DFT results

orthorhombic Mn₂FeSn (space group No. 40), (1 0 0) surface plane, 8.6 Å thick layer by DFT-LDA => magnetization M 2.25 μ_B/atom
wurtzite AlN (space group No. 186), Cd(Al), 1 of 18 replaced by HSE06 hybrid DFT => calculated widest band gap in the vicinity of the Fermi level 4.263 eV, calculated occupied-unoccupied gap 0.000 eV, net magnetic moment of the simulation cell (spin only) 1 Bohr magnetons, highest spin moment of any atom 0.177 Bohr magnetons [expt.: undoped AlN (wurtzite, P63mc): band gap 6.2 eV (300 K, direct)]